Calculated properties

a near-interface V_O–F complex for SiO2 on strain-relaxed Si0.25Ge0.75(001) (0.0 Å into the a-SiO2 from interface 1) was studied in HSE (remark: one site in one model; its depth differs with its charge; not checked against measurements), where its binding energy (positive if bound) relative to interstitial F 8.6 Å into the Si0.25Ge0.75, Fermi level at mid-gap of Si0.25Ge0.75 equals 1.04 eV and its energy to release F into an interstitial site 8.6 Å into Si0.25Ge0.75, Fermi level at the Si0.25Ge0.75 conduction-band minimum equals 1.04 eV.
Within r²SCAN+rVV10, Mg on Pb's site in rock-salt PbSe (space group Fm-3m) is found to have a QTAIM charge of the Mg atom with the defect in the 0 charge state of 1.67 e.
Si on Y's site next to interstitial O in cubic Y2O3 (space group Ia-3) (charge +1, C1 symmetry, local vibrational mode: the highest of 5, mainly a stretch of O-O) was studied in r²SCAN (remark: its lab check passed, but had no case like this), where its isotopic shift Δν in the harmonic approximation (³⁰Si relative to ²⁸Si at the Si atom of the defect) equals -2.4 1/cm, its change in harmonic vibrational frequency upon ¹⁸O labeling of the ¹⁶O atom of the defect equals -24.7 1/cm and its Δω_harm (¹⁶O → ¹⁸O, one O at 1.47 Å from the defect O) equals -18.2 1/cm.
Within r²SCAN, the point defect Ga_Nb in ζ-Nb2O5 is found to have a Ga dopant offset from the lattice site at q = 0 of 0.18 angstrom.
polar orthorhombic (Pca21) Hf0.5Zr0.5O2 with Sc on 3.12% of the cation sites and P on 3.12% of the cation sites (stress-free, one quasi-random Hf15Zr15ScPO64 cell, uniform polarization reversal through the tetragonal structure) was studied in r²SCAN+rVV10 (remark: the tetragonal structure is distorted), where its V‡ per cation site equals 33.65 Å³ and its calculated bandgap (at the transition state) equals 4.28 eV.
A nearest-neighbor Ta_Zr–O_i pair in baddeleyite (ZrO2) (defect charge of -1) was studied in r²SCAN (remark: such values missed their lab check), where its O 1s binding energy shift relative to defect-free bulk in the initial-state approximation (single atom 3.1 Å from the defect centre) equals -0.18 eV, its initial-state O 1s core-level binding energy shift relative to pristine bulk for an atom 3.2 Å from the defect center (3rd highest value among 3 inequivalent site types at that distance) equals -0.27 eV, its oxygen 1s initial-state chemical shift in binding energy, referenced to the perfect lattice, for the atom with the 2nd highest value among 3 distinct kinds lying 3.2 Å from the centre of the defect equals -0.17 eV, its oxygen 1s initial-state core-level shift (CLS) in binding energy with respect to the pristine crystal, for the one atom with the highest value among 3 inequivalent types 3.2 Å from the center of the defect equals -0.11 eV, its O 1s binding energy shift relative to defect-free bulk in the initial-state approximation (single atom 3.3 Å from the defect centre) equals -0.22 eV and its oxygen 1s initial-state core-level shift (CLS) in binding energy with respect to the pristine crystal, for the one atom with the lower value among 2 inequivalent types 3.5 Å from the center of the defect equals -0.32 eV.
the reaction CH3CH2I* → C2H5* + I* on Rh(111) precovered with 3.0 CH2CHCH2 per nm² (1.01 nm² cell) was studied in optB88-vdW//rev-vdW-DF2 (remark: the same calculation in rev-vdW-DF2 missed its lab check on clean surfaces' barriers; any barrier to entering the layer is left out), where its apparent activation barrier, referenced to the gas-phase reactant equals -0.52 eV.
β-Ga2O3:Re (C2/m) with [Re] = 1.6×10²¹ cm⁻³ (4.17% of the Ga sites) (r2SCAN cell dimensions of the dopant-free crystal, periodic neutral dopants on 6-coordinate sites with O ligands, local point group m, spin-orbit effects excluded) was studied in HSE06 on r²SCAN geometries (remark: not checked against measurements; one dopant per cell can't show mixed charge states), where its host-band free-carrier count per dopant equals 0.00.
The ligand transfer F* + BCl3 → Cl* + BFCl2, which hands Cl to a top In atom (originally bonded to 6 F; already with 2 Cl in place of as many F) on (01-12) InF3 surface (surface unit cell of 1.17 nm²) was studied in RPBE//r²SCAN+rVV10 (remark: not checked against measurements; other bonds change too), where its final-state energy before desorption, relative to the separated reactants equals 0.13 eV.
In on Ga's site in luzonite Ga3AlAs4 (space group P-43m) (an ordered alloy, in the growth that favours it most, with chemical potentials relative to the elements of 0 eV for In and -0.13 eV for Ga) was studied in r²SCAN with HSE06 band edges (remark: not checked against measurements), where its energy of formation for net charge 0 with the electron chemical potential at the VBM equals 0.15 eV and its midgap formation energy equals 0.15 eV.
Within HSE, a nearest-neighbor As_N–F_N pair in wurtzite GaN (space group P6_3mc, no. 186) (charge +1, spin 1/2, about C1 symmetry, nucleus: Ga with 3 N at 1.92 to 1.94 Å, 2.9 Å from the atom with the most spin) (remark: this charge is never the stable one) is found to have a nuclear quadrupole coupling constant (NQCC) of gallium-69 of 62.4 MHz, a ηQ of 0.11, a net spin within the atom's Voronoi cell of 0.155 electrons, a s-projected spin magnetization within the atom's PAW sphere of 0.019 electrons, a PAW-sphere p spin population of the atom of 0.058 electrons and a d-orbital spin population in the atom's PAW sphere of 0.012 electrons.
Within HSE06 on r²SCAN geometries, an In atom (bonded to 6 O at 2.07 to 2.56 Å) in amorphous 10:1:1 indium-gallium-zinc oxide (quenched sample no. 5, free of defects) (remark: such values missed their lab check, which had only other elements; a learned potential made the glass) is found to have a ¹¹⁵In NMR quadrupolar coupling parameter C_Q of -209 MHz.
Within r²SCAN+rVV10, initially bare amorphous-phase Al2O3 with 7.2 × 10¹⁴ S atoms/cm² incorporated in place of O (surface unit cell of 1.11 nm²) (remark: a rebuilt layer, which a real surface needn't reach; one patch of a glass that a learned potential made) is found to have a mean net Bader charge before modification, lifted surface Al atoms bonded to 2 added S atoms of 2.57 e, a mean q_Bader(Al) after modification, lifted surface Al bonded to 2 added S atoms of 2.47 e, a ⟨d(Al–O)⟩ before modification (unbroken back bonds, lifted surface Al bound to 2 added S) of 1.795 angstrom and an average length of the intact Al–O back bonds after surface modification (lifted surface Al bonded to 2 added S) of 1.820 angstrom.
Within r²SCAN+rVV10, the reaction Si-C + HBr → Si-Br + H-C of one molecule with one Si-C bond in organosilicate glass (SiCOH) with CH2 as a quarter of its bridges (modelled as Si32C16O48H32) (at one 1.85 Å bond picked as typical, with the attacked Si bonded to 2 O and 2 C, and the leaving C to 2 H and 2 Si at angles of 109°, 109° and 110° to the bond, at the transition state) (remark: the glass is a bond-switching model) is found to have an imaginary frequency ν‡ with the rest of the glass network frozen of 75 1/cm, a leaving-group distance d(Si–C_lg) at the attacked Si of 2.21 angstrom, a separation between the Si under attack and the incoming molecule's Br of 2.73 angstrom, an interatomic distance between the reacting molecule's Br and the migrating H of 2.05 angstrom and a distance of the transferred hydrogen atom from the leaving carbon atom of 1.17 angstrom.
a shorted capacitor of tetragonal (P42/nmc) ZrO2 (100) between Ru(0001) electrodes (8 cation planes thick, clamped to the polar phase's lattice, pseudocubic indices, fourfold axis in the plane along the polar phase's long axis, hcp Ru strained to fit the film, abrupt single-domain model, at the wider of its two interfaces) was studied in r²SCAN+rVV10 (remark: not checked against measurements; the electrode is strained by up to 5.5%; the film's middle turned polar; the film reconstructed here), where its areal density of O(film)–Ru(electrode) contacts equals 8.8 per nm², its smallest interatomic separation between film-side O and electrode-side Ru equals 1.99 angstrom, its average O–Ru contact length (O in the film, Ru in the electrode) equals 2.10 angstrom, its areal density of Zr(film)–Ru(electrode) contacts equals 27.5 per nm², its smallest interatomic separation between film-side Zr and electrode-side Ru equals 2.78 angstrom and its average Zr–Ru contact length (Zr in the film, Ru in the electrode) equals 3.48 angstrom.
Within ωB97X-D3(BJ), the activated complex in the gas-phase protolytic reaction between Mo(OH)2F4 and H2O that yields Mo(OH)3F3 and HF (reaction path with spin multiplicity 1) is found to have a forming H–F bond length of 1.08 angstrom and a Mayer bond order between the bond-forming H and F atoms of 0.58.
Within r²SCAN, interstitial H near the interface of HfO2 on GaN(0001) (1.0 Å into the amorphous HfO2 from interface 1, the Ga face, (0001), of GaN against HfO2, bonded to 1 O at charge +1, bonded to 2 Hf at charge -1, Fermi level at the VBM of GaN, against H2 molecules) (remark: one site in one model; not checked against measurements) is found to have an E_form(q = +1) of -1.59 eV.
An O atom (bonded to 3 Ga; 2.87 Å from the defect) at an O vacancy holding one H (charge +1; as H on metal; the missing O was bonded to 3 Ga; nearest metals Ga at 1.8 Å, Ga at 1.9 Å, Ga at 2.8 Å, Ga at 3.5 Å and Ga at 3.7 Å) in amorphous gallium zinc oxide with an atomic Ga:Zn ratio of 2:1 was studied in r²SCAN (remark: such values missed their lab check; a learned potential made the glass; includes a lasting rearrangement of the glass), where its C_Q(¹⁷O) equals 6.72 MHz and its asymmetry parameter η of the electric field gradient tensor equals 0.11.
the gas-phase silyl-transfer reaction Ta((CH3)3CN)(N(CH3)2)3 + SiH4 ⟶ Ta((CH3)3CN)(N(CH3)2)2(SiH3) + HN(CH3)2 was studied in ωB97X-D3(BJ), where its ΔS_rxn at 298 K and 1 bar equals 49.8 J/(mol K).
Within HSE, a nearest-neighbor F_O–Sc_Hf pair in monoclinic HfO2 (space group P2_1/c, no. 14) (charge -1, spin 1/2, on the O site with 3 Hf at a mean 2.08 Å, about C1 symmetry, nucleus: Sc with 6 O at 2.05 to 2.31 Å and 1 F at 2.19 Å, part of the defect, 4.21 Å from the atom with the most spin) is found to have a net spin within the atom's Voronoi cell of 0.001 electrons and a d-orbital spin population in the atom's PAW sphere of 0.001 electrons.
Within RPBE//rev-vdW-DF2, the NH3* → NH2* + H* step on the (111) facet of Ir precovered with 1.9 hfac per nm² (1.61 nm² cell, hfac: hexafluoroacetylacetonate) is found to have an intrinsic activation energy of the surface step, from the adsorbed reactant of 1.63 eV.
Within harmonic transition-state theory on r²SCAN+rVV10//rev-vdW-DF2, the reaction Mo((CH3)3CN)2Cl2* → Mo(CH3C(CH2)(CH3)N)((CH3)3CN)Cl2* + H* on Mo(110) precovered with 11.4 Si per nm² (1.75 nm² cell) (remark: the same calculation in rev-vdW-DF2 missed its lab check on clean surfaces' barriers; the surface itself rearranges; may be too fast, as any rise to the separated fragments isn't counted) is found to have a log10 of the fraction of gas-phase collisions with the surface that lead to reaction at 300 °C of 0.0.
Within PBE0-D3(BJ) on r²SCAN+rVV10 geometries, the reaction Zr-O + NH3 → Zr-NH2 + H-O of one molecule with one Zr-O bond in ZrSiO4 in the amorphous state (one site selected for a low-lying transition state and product, d(Zr–O) = 1.93 Å, ∠Zr–O–Zr = 116°, attacked Zr with 7 O neighbors, leaving O with 2 Zr) (remark: the same calculation in r2SCAN+rVV10 missed its lab check on reaction energies; a learned potential made the glass; other bonds change too; the search is unsure in glasses with a metal; the attacked bond doesn't fully break) is found to have a reaction energy relative to the gas-phase molecule and the pristine glass (negative = exothermic) of -0.93 eV.
Within r²SCAN+rVV10, the 4-cation-layer brookite TiO2(210) slab in vacuum (indices for (a, b, c) = (9.2, 5.4, 5.1) Å, 7 H2O(ads) per 73 Å² on each side) (remark: not checked against measurements) is found to have a ⟨M–O⟩ bond length of 2-coordinated surface O atoms of 1.91 angstrom, a mean Bader charge of 2-coordinate oxygen at the surface of -1.15 e, a ⟨M–O⟩ bond length of 3-coordinated surface O atoms of 1.96 angstrom, a mean Bader charge of 3-coordinate oxygen at the surface of -1.18 e, a mean cation–OH bond distance for 1-fold coordinated OH at the surface of 1.89 angstrom and a mean Bader charge of surface μ_1-OH of -0.59 e.
Within r²SCAN+rVV10, a free-standing (10-10) film of 8 cation layers cut from hexagonal (P-3m1) La2O3 (indexed on a 3.9 × 3.9 × 6.1 Å cell, bare) (remark: this method missed its lab check) is found to have a percentage change from bulk in the separation of cation layers 7 and 8 (labelled from the surface whose vacuum level is higher) of -1.6 %.
A Ga atom (neighbours O at 1.81, 1.84, 1.84 and 1.94 Å; nearest metal Ga at 2.71 Å; 2.72 Å from the defect) at an O vacancy (charge +2; the missing O was bonded to 2 Ga and 1 Zn; nearest metals Zn at 2.2 Å, In at 2.5 Å, Ga at 2.7 Å, Ga at 3.0 Å and Zn at 3.2 Å) in amorphous 2:3:1 indium-gallium-zinc oxide was studied in HSE06 on r²SCAN geometries (remark: such values missed their lab check; a learned potential made the glass), where its NQCC C_Q for Ga-71 equals 22.0 MHz and its asymmetry parameter η of the electric field gradient tensor equals 0.04.
The ligand transfer F* + TaCl5 → Cl* + TaFCl4, which hands Cl to a top Li atom (originally bonded to 5 F) on LiF(100) (1.18 nm² cell) was studied in r²SCAN+rVV10 (remark: the saddle may be that of another motion), where its r(Cl-Li) at the TS, bond formed equals 2.37 angstrom, its r(Ta-F) at the TS, bond formed equals 1.89 angstrom, its r(Ta-Cl) at the TS, bond broken equals 4.05 angstrom, its length of the shortest of 5 scissile F-Li bonds in the transition-state geometry equals 3.55 angstrom, its F–Li separation at the saddle point (longest of 5 bonds broken in the reaction) equals 6.23 angstrom and its lower bound on ν‡, the imaginary frequency at the saddle point equals 18 1/cm.
Be on Ga's site next to interstitial Li in zinc-blende GaAs (space group F-43m) (charge 0) was studied in r²SCAN, where its average net Bader charge of 3 arsenic atoms at a distance of 2.2 Å from the defect centre equals -0.99 e, its average net Bader charge of 3 gallium atoms at a distance of 3.2 Å from the defect centre equals 0.58 e, its Q_As (Bader, single atom at r = 3.4 Å from the defect centre) equals -0.96 e, its average net Bader charge of 3 arsenic atoms at a distance of 3.7 Å from the defect centre equals -0.73 e, its Q_Ga (Bader, single atom at r = 4.1 Å from the defect centre) equals 0.67 e and its average net Bader charge of 3 gallium atoms at a distance of 4.9 Å from the defect centre equals 0.67 e.
A nearest-neighbor P_In–P_In pair in zinc-blende InP (charge -1, spin 1/2, about C1 symmetry, nucleus: In with 4 P at 2.55 to 2.58 Å, 4.41 Å from the atom with the most spin) was studied in r²SCAN on HSE06 geometries (remark: this charge is never the stable one; the isotropic part lacks core polarization; in a test radical the isotropic part was over 25% off the all-electron value), where its isotropic part of the ¹¹⁵In hyperfine interaction equals 104 MHz and its anisotropic ¹¹⁵In hyperfine interaction constant b (A∥ = a + 2b) equals 7.25 MHz.
Within r²SCAN on r²SCAN+rVV10 geometries, an F atom (bonded to C; F-C 1.31 Å) of intact adsorbed octafluorocyclobutane on pristine β-Si3N4(0001) (adsorbed at a surface density of 0.67 × 10¹⁴ per cm²) (remark: the surface is metastable, as it has a lower form; at best metastable, as a reacted form is lower) is found to have a F Bader charge (ground state) of -0.65 e, an atoms-in-molecules (AIM) charge on F with the core vacancy present and its charge counted of 0.06 e and an adsorbate Bader electron gain in the core-hole state (overstates charge transfer) of 0.11.
the gas-phase reaction Pd(PF3)4 → Pd(PF3)3 + PF3 was studied in a collision-limit estimate on PBE0-D3(BJ) (remark: not checked against measurements), where its log10 of an upper bound on the high-pressure rate constant in s⁻¹ at 200 °C equals 10.3 and its log10 of an upper bound on the high-pressure rate constant in s⁻¹ at 300 °C equals 12.0.
Within G0W0@ωB97X-D3(BJ)//ωB97X-D3(BJ), gaseous SiMe(OMe)3 (name: trimethoxy(methyl)silane) (remark: not checked against measurements) is found to have a negative of the energy of occupied level 14 relative to vacuum, counted from the highest, degenerate levels grouped of 22.4 eV, a negative of the energy of occupied level 15 relative to vacuum, counted from the highest, degenerate levels grouped of 23.0 eV, a negative of the energy of occupied level 16 relative to vacuum, counted from the highest, degenerate levels grouped of 30.9 eV and a negative of the energy of occupied level 17 relative to vacuum, counted from the highest, degenerate levels grouped of 31.7 eV.